Within DFT (r2SCAN), MgPt6Sb (magnesium platinum antimonide) (Fm-3m) is found to have an imaginary dielectric function ε2 (interband only) at 3 eV of 18 and an imaginary dielectric function ε2 (interband only) at 5 eV of 7.2.
Within DFT (r2SCAN), Zr3PtAl3Ge2 (zirconium platinum aluminum germanide) (P-62m) is found to have an imaginary dielectric function ε2 (interband only) at 3 eV of 20 and an imaginary dielectric function ε2 (interband only) at 5 eV of 11.
Within DFT (r2SCAN), Lu2TlC (lutetium thallium carbide) (P6_3/mmc) is found to have an imaginary dielectric function ε2 (interband only) at 3 eV of 7.6 and an imaginary dielectric function ε2 (interband only) at 5 eV of 7.4.
RaInSb (radium indium antimonide) (Pnma) was studied in r2SCAN+rVV10, where its imaginary dielectric function ε2 (interband only) at 3 eV equals 13 and its imaginary dielectric function ε2 (interband only) at 5 eV equals 6.1.
Within DFT (r2SCAN), CuIn (P6/mmm) is found to have an imaginary dielectric function ε2 (interband only) at 3 eV of 7.9 and an imaginary dielectric function ε2 (interband only) at 5 eV of 5.1.
intermetallic Ba2Zn5Ga3 (P-4m2) was studied in DFT (r2SCAN), where its imaginary dielectric function ε2 (interband only) at 0.5 eV equals 85, its imaginary dielectric function ε2 (interband only) at 0.75 eV equals 43, its imaginary dielectric function ε2 (interband only) at 1 eV equals 28, its imaginary dielectric function ε2 (interband only) at 1.25 eV equals 20, its imaginary dielectric function ε2 (interband only) at 1.5 eV equals 21 and its imaginary dielectric function ε2 (interband only) at 2 eV equals 22.
Within DFT (r2SCAN), intermetallic Sr3Ga3Al2 (Cmcm) is found to have an imaginary dielectric function ε2 (interband only) at 3 eV of 16 and an imaginary dielectric function ε2 (interband only) at 5 eV of 4.2.
Cu2SF (Imma) was studied in DFT (r2SCAN), where its imaginary dielectric function ε2 (interband only) at 0.5 eV equals 20, its imaginary dielectric function ε2 (interband only) at 0.75 eV equals 14, its imaginary dielectric function ε2 (interband only) at 1 eV equals 8.2, its imaginary dielectric function ε2 (interband only) at 1.25 eV equals 7.3, its imaginary dielectric function ε2 (interband only) at 1.5 eV equals 5.7 and its imaginary dielectric function ε2 (interband only) at 2 eV equals 3.8.
YSc5P6 (yttrium scandium phosphide) (C2/m) was studied in DFT (r2SCAN), where its imaginary dielectric function ε2 (interband only) at 0.5 eV equals 2.0, its imaginary dielectric function ε2 (interband only) at 0.75 eV equals 0.38, its imaginary dielectric function ε2 (interband only) at 1 eV equals 4.4, its imaginary dielectric function ε2 (interband only) at 1.25 eV equals 16, its imaginary dielectric function ε2 (interband only) at 1.5 eV equals 15 and its imaginary dielectric function ε2 (interband only) at 2 eV equals 13.
Within DFT (r2SCAN), intermetallic YMg2Ga9 (P4/mmm) is found to have an imaginary dielectric function ε2 (interband only) at 3 eV of 10 and an imaginary dielectric function ε2 (interband only) at 5 eV of 3.4.
Pd3Cu2Sn (Cmmm) was studied in DFT (r2SCAN), where its imaginary dielectric function ε2 (interband only) at 0.5 eV equals 96, its imaginary dielectric function ε2 (interband only) at 0.75 eV equals 49, its imaginary dielectric function ε2 (interband only) at 1 eV equals 25, its imaginary dielectric function ε2 (interband only) at 1.25 eV equals 20, its imaginary dielectric function ε2 (interband only) at 1.5 eV equals 19 and its imaginary dielectric function ε2 (interband only) at 2 eV equals 14.
Within DFT (r2SCAN), Y3TaRu4 (P4/mmm) is found to have an imaginary dielectric function ε2 (interband only) at 0.5 eV of 47, an imaginary dielectric function ε2 (interband only) at 0.75 eV of 30, an imaginary dielectric function ε2 (interband only) at 1 eV of 26, an imaginary dielectric function ε2 (interband only) at 1.25 eV of 27, an imaginary dielectric function ε2 (interband only) at 1.5 eV of 23 and an imaginary dielectric function ε2 (interband only) at 2 eV of 15.
Sr6Ag5In (Immm) was studied in DFT (r2SCAN), where its imaginary dielectric function ε2 (interband only) at 3 eV equals 6.6 and its imaginary dielectric function ε2 (interband only) at 5 eV equals 4.1.
BaPd4Si12 (barium palladium silicide) (Im-3) was studied in DFT (r2SCAN), where its imaginary dielectric function ε2 (interband only) at 3 eV equals 18 and its imaginary dielectric function ε2 (interband only) at 5 eV equals 7.6.
Within r2SCAN+rVV10, La3AuN (lanthanum gold nitride) (P4/mbm) is found to have an imaginary dielectric function ε2 (interband only) at 0.5 eV of 70, an imaginary dielectric function ε2 (interband only) at 0.75 eV of 39, an imaginary dielectric function ε2 (interband only) at 1 eV of 25, an imaginary dielectric function ε2 (interband only) at 1.25 eV of 22, an imaginary dielectric function ε2 (interband only) at 1.5 eV of 16 and an imaginary dielectric function ε2 (interband only) at 2 eV of 12.
Within r2SCAN+rVV10, SrPtSb (strontium platinum antimonide) (P-6m2) is found to have an imaginary dielectric function ε2 (interband only) at 3 eV of 9.6 and an imaginary dielectric function ε2 (interband only) at 5 eV of 6.0.